Simulation summary

r²SCAN predicts that Pd2Lu2Sm (R3) has a formation energy per atom of -0.74 eV/atom.